Calculated properties

cubic yttria, point defect Cl(O), in the q = +1 charge state; r²SCAN (remark: such values missed their lab check, which had only other elements); initial-state Y 3d binding-energy shift from the perfect crystal (one atom 2.5 Å from the defect's centre): 0.25 eV; initial-state Y 3d binding-energy shift from the perfect crystal (mean over 2 atoms 2.6 Å from the defect's centre): 0.45 eV; initial-state Y 3d binding-energy shift from the perfect crystal (one atom 2.8 Å from the defect's centre): 0.59 eV